Simulation summary

compound; symmetry; case; theory; result; experimental value
PbSe6Sn5; C2/m; -; HSE; formation enthalpy -0.4 eV/atom; -
ordered Ge0.5Si0.5O2; I-4; -; mBEEF; formation enthalpy -2.5 eV/atom; -
AgSbSn2; P4/mmm; -; BLYP; "average DOS within approximately ±0.2 eV of the Fermi level 0.637 states/eV per atom; mean Fermi speed 8.009 10⁵ m/s"; -
chalcopyrite AgAlS2; -; +2.4% biaxial strain parallel to (001), zero out-of-plane strain; HSE; "calculated min. direct gap 3.059 eV; ΔE vs. the undeformed cell 10.38 meV per atom; average in-plane stress (tensile positive) 3.116 GPa"; unstrained AgAlS2 (chalcopyrite, I-42d): band gap = 3.13 eV